DFT results

Q: What does r²SCAN give for SrCuAs [I4_1md, no. 109]?
A: The modulus of the copper nuclear quadrupole coupling e²Qq/h is 59.5 MHz, the highest pure quadrupole resonance frequency of copper is 29.7 MHz, the electric field gradient Vzz at As is -9.19 ×10²¹ V/m², the quadrupole asymmetry parameter for arsenic is 0.13, the modulus of the arsenic nuclear quadrupole coupling e²Qq/h is 69.1 MHz and the highest pure quadrupole resonance frequency of arsenic is 34.7 MHz.

Task: estimate the r²SCAN result for BaSr2Au2 [P4/mbm, no. 127].
Answer: modulus of the strontium nuclear quadrupole coupling e²Qq/h 30.7 MHz and highest pure quadrupole resonance frequency of strontium 5.11 MHz

Q: What does r2SCAN+rVV10 give for ZrBi [P4/nmm, no. 129]?
A: The modulus of the bismuth nuclear quadrupole coupling e²Qq/h is 0.616 MHz and the highest pure quadrupole resonance frequency of bismuth is 0.103 MHz.

Task: estimate the r2SCAN+rVV10 result for ScI2Cl [C2/m, no. 12].
Answer: modulus of the iodine nuclear quadrupole coupling e²Qq/h 334 MHz, highest pure quadrupole resonance frequency of iodine 99.6 MHz, electric field gradient Vzz at Cl -5.10 ×10²¹ V/m², quadrupole asymmetry parameter for chlorine 0.55, modulus of the chlorine nuclear quadrupole coupling e²Qq/h 10.1 MHz and highest pure quadrupole resonance frequency of chlorine 5.28 MHz

Task: estimate the r2SCAN+rVV10 result for FrPbI2Br [P4/mmm, no. 123].
Answer: modulus of the iodine nuclear quadrupole coupling e²Qq/h 510 MHz, highest pure quadrupole resonance frequency of iodine 153 MHz, electric field gradient Vzz at Br 21.4 ×10²¹ V/m², quadrupole asymmetry parameter for bromine 0.00, modulus of the bromine nuclear quadrupole coupling e²Qq/h 160 MHz and highest pure quadrupole resonance frequency of bromine 79.8 MHz

Task: estimate the r²SCAN result for Cu4As [I4/m, no. 87].
Answer: modulus of the arsenic nuclear quadrupole coupling e²Qq/h 22.6 MHz and highest pure quadrupole resonance frequency of arsenic 11.3 MHz

Q: What does r²SCAN give for LaRh2GeSb [P4/nmm, no. 129]?
A: The modulus of the germanium nuclear quadrupole coupling e²Qq/h is 31.4 MHz, the highest pure quadrupole resonance frequency of germanium is 5.24 MHz, the electric field gradient Vzz at Sb is -3.50 ×10²¹ V/m², the quadrupole asymmetry parameter for antimony is 0.00, the modulus of the antimony nuclear quadrupole coupling e²Qq/h is 46.0 MHz and the highest pure quadrupole resonance frequency of antimony is 13.8 MHz.

Task: estimate the r²SCAN result for Y2RhIr4B4 [Fmmm].
Answer: modulus of the boron nuclear quadrupole coupling e²Qq/h 0.851 MHz and highest pure quadrupole resonance frequency of boron 0.451 MHz

Q: What does r²SCAN give for RbCaRu2O8 [P-3m1, no. 164]?
A: The modulus of the calcium nuclear quadrupole coupling e²Qq/h is 1.38 MHz, the highest pure quadrupole resonance frequency of calcium is 0.295 MHz, the electric field gradient Vzz at Ru is 2.50 ×10²¹ V/m², the quadrupole asymmetry parameter for ruthenium is 0.00, the modulus of the ruthenium nuclear quadrupole coupling e²Qq/h is 27.8 MHz and the highest pure quadrupole resonance frequency of ruthenium is 8.35 MHz.

Q: What does r2SCAN+rVV10 give for RbK2SeF [P4/mmm, no. 123]?
A: The modulus of the potassium nuclear quadrupole coupling e²Qq/h is 3.95 MHz, the highest pure quadrupole resonance frequency of potassium is 1.98 MHz, the electric field gradient Vzz at Se is 4.16 ×10²¹ V/m², the quadrupole asymmetry parameter for selenium is 0.00, the electric field gradient Vzz at F is -1.10 ×10²¹ V/m² and the quadrupole asymmetry parameter for fluorine is 0.00.

Q: What does r²SCAN give for Bi2GaTaO7 [Imma, no. 74]?
A: The modulus of the tantalum nuclear quadrupole coupling e²Qq/h is 1764 MHz and the highest pure quadrupole resonance frequency of tantalum is 375 MHz.

Task: estimate the r2SCAN+rVV10 result for Ag4GeSb3Te8 [R-3m].
Answer: modulus of the antimony nuclear quadrupole coupling e²Qq/h 16.2 MHz and highest pure quadrupole resonance frequency of antimony 4.86 MHz

Task: estimate the r²SCAN result for Zn7V3O12(SO4)(OH)3 [P63mc].
Answer: modulus of the hydrogen nuclear quadrupole coupling e²Qq/h 0.283 MHz, highest pure quadrupole resonance frequency of hydrogen 0.212 MHz, electric field gradient Vzz at S -3.31 ×10²¹ V/m², quadrupole asymmetry parameter for sulfur 0.00, modulus of the sulfur nuclear quadrupole coupling e²Qq/h 5.56 MHz and highest pure quadrupole resonance frequency of sulfur 2.78 MHz

Q: What does r2SCAN+rVV10 give for BeH2Br2 [C2/c, no. 15]?
A: The modulus of the hydrogen nuclear quadrupole coupling e²Qq/h is 0.224 MHz, the highest pure quadrupole resonance frequency of hydrogen is 0.168 MHz, the electric field gradient Vzz at Br is -27.2 ×10²¹ V/m², the quadrupole asymmetry parameter for bromine is 0.78, the modulus of the bromine nuclear quadrupole coupling e²Qq/h is 203 MHz and the highest pure quadrupole resonance frequency of bromine is 111 MHz.

Task: estimate the r2SCAN+rVV10 result for La3Ge2S8I [C2/c].
Answer: modulus of the iodine nuclear quadrupole coupling e²Qq/h 305 MHz and highest pure quadrupole resonance frequency of iodine 87.9 MHz

Task: estimate the r2SCAN+rVV10 result for C3H9Cl2CuNO2 [P2_1/c, no. 14].
Answer: modulus of the copper nuclear quadrupole coupling e²Qq/h 75.5 MHz and highest pure quadrupole resonance frequency of copper 37.8 MHz

Task: estimate the r²SCAN result for Sr3Zn4Al4 [I-43m, no. 217].
Answer: modulus of the zinc nuclear quadrupole coupling e²Qq/h 4.96 MHz, highest pure quadrupole resonance frequency of zinc 1.49 MHz, electric field gradient Vzz at Al 0.49 ×10²¹ V/m², quadrupole asymmetry parameter for aluminum 0.00, modulus of the aluminum nuclear quadrupole coupling e²Qq/h 1.72 MHz and highest pure quadrupole resonance frequency of aluminum 0.517 MHz

Q: What does r²SCAN give for Rb2ZrTe3O12 [R-3m, no. 166]?
A: The modulus of the zirconium nuclear quadrupole coupling e²Qq/h is 20.8 MHz, the highest pure quadrupole resonance frequency of zirconium is 6.25 MHz, the electric field gradient Vzz at Te is -18.1 ×10²¹ V/m² and the quadrupole asymmetry parameter for tellurium is 0.28.

Task: estimate the r²SCAN result for Ac2UAs2N2 [C2/m, no. 12].
Answer: modulus of the arsenic nuclear quadrupole coupling e²Qq/h 13.7 MHz, highest pure quadrupole resonance frequency of arsenic 7.54 MHz, electric field gradient Vzz at N -0.92 ×10²¹ V/m², quadrupole asymmetry parameter for nitrogen 0.48, modulus of the nitrogen nuclear quadrupole coupling e²Qq/h 0.452 MHz and highest pure quadrupole resonance frequency of nitrogen 0.393 MHz

Q: What does r2SCAN+rVV10 give for C14H26Cl8Cu2N4O2 [P-1, no. 2]?
A: The modulus of the oxygen nuclear quadrupole coupling e²Qq/h is 7.40 MHz and the highest pure quadrupole resonance frequency of oxygen is 2.07 MHz.

Task: estimate the r²SCAN result for NaPd3Sn2 [P6mm, no. 183].
Answer: modulus of the palladium nuclear quadrupole coupling e²Qq/h 68.3 MHz, highest pure quadrupole resonance frequency of palladium 20.4 MHz, electric field gradient Vzz at Sn -19.8 ×10²¹ V/m² and quadrupole asymmetry parameter for tin 0.00

Q: What does r2SCAN+rVV10 give for MnTa2Se5 [Cmcm, no. 63]?
A: The modulus of the tantalum nuclear quadrupole coupling e²Qq/h is 1018 MHz and the highest pure quadrupole resonance frequency of tantalum is 217 MHz.

Task: estimate the r²SCAN result for SrCa6Mg [R-3m, no. 166].
Answer: modulus of the calcium nuclear quadrupole coupling e²Qq/h 0.868 MHz, highest pure quadrupole resonance frequency of calcium 0.185 MHz, electric field gradient Vzz at Mg 0.74 ×10²¹ V/m², quadrupole asymmetry parameter for magnesium 0.00, modulus of the magnesium nuclear quadrupole coupling e²Qq/h 3.55 MHz and highest pure quadrupole resonance frequency of magnesium 1.07 MHz

Q: What does r2SCAN+U give for Ca2LaFe3O8 [Pmc2_1, no. 26]?
A: The modulus of the lanthanum nuclear quadrupole coupling e²Qq/h is 49.3 MHz and the highest pure quadrupole resonance frequency of lanthanum is 10.6 MHz.

Q: What does r²SCAN give for TiVW [P-1, no. 2]?
A: The modulus of the vanadium nuclear quadrupole coupling e²Qq/h is 0.377 MHz, the highest pure quadrupole resonance frequency of vanadium is 0.078 MHz, the electric field gradient Vzz at W is 13.5 ×10²¹ V/m² and the quadrupole asymmetry parameter for tungsten is 0.86.

Q: What does r²SCAN give for ordered Hf2Ge0.5Si0.5 [I422, no. 97]?
A: The modulus of the germanium nuclear quadrupole coupling e²Qq/h is 54.2 MHz, the highest pure quadrupole resonance frequency of germanium is 9.03 MHz, the electric field gradient Vzz at Si is 4.79 ×10²¹ V/m² and the quadrupole asymmetry parameter for silicon is 0.00.

Task: estimate the r2SCAN+rVV10 result for KGaZrBr6 [P-31c, no. 163].
Answer: modulus of the gallium nuclear quadrupole coupling e²Qq/h 3.02 MHz, highest pure quadrupole resonance frequency of gallium 1.51 MHz, electric field gradient Vzz at Zr 0.056 ×10²¹ V/m², quadrupole asymmetry parameter for zirconium 0.00, modulus of the zirconium nuclear quadrupole coupling e²Qq/h 0.237 MHz and highest pure quadrupole resonance frequency of zirconium 0.071 MHz

Task: estimate the r²SCAN result for Ag2InAl [Pmm2].
Answer: modulus of the aluminum nuclear quadrupole coupling e²Qq/h 5.37 MHz and highest pure quadrupole resonance frequency of aluminum 1.51 MHz

Q: What does r²SCAN give for NaSrLaF6 [P3, no. 143]?
A: The modulus of the strontium nuclear quadrupole coupling e²Qq/h is 7.05 MHz, the highest pure quadrupole resonance frequency of strontium is 1.18 MHz, the electric field gradient Vzz at La is -2.87 ×10²¹ V/m², the quadrupole asymmetry parameter for lanthanum is 0.00, the modulus of the lanthanum nuclear quadrupole coupling e²Qq/h is 14.3 MHz and the highest pure quadrupole resonance frequency of lanthanum is 3.06 MHz.

Q: What does r²SCAN give for BaV2SiO8 [P-3, no. 147]?
A: The modulus of the vanadium nuclear quadrupole coupling e²Qq/h is 1.53 MHz, the highest pure quadrupole resonance frequency of vanadium is 0.327 MHz, the electric field gradient Vzz at Si is -0.21 ×10²¹ V/m² and the quadrupole asymmetry parameter for silicon is 0.00.

Task: estimate the r²SCAN result for TiCrB2 [Amm2].
Answer: modulus of the chromium nuclear quadrupole coupling e²Qq/h 8.88 MHz and highest pure quadrupole resonance frequency of chromium 4.85 MHz

Q: What does r²SCAN give for Ta2NbIr [P4_2/mmc, no. 131]?
A: The modulus of the niobium nuclear quadrupole coupling e²Qq/h is 74.0 MHz and the highest pure quadrupole resonance frequency of niobium is 12.3 MHz.